| Crystal | Case | Theory | Remark | Trap energy ET − EV for the 0/-1 transition, with respect to the a-Si2N2O valence band [eV] | Ec − E(0/-1), amorphous Si2N2O [eV] |
|---|---|---|---|---|---|
| interstitial H near the Si2N2O/Si(001) interface | depth 1.3 Å in Si (interface 2), bonded to 2 Si in charge state +1 and to 1 Si in charge state -1 | HSE06 | one site in one model; this method missed its lab check | 2.74 | 2.27 |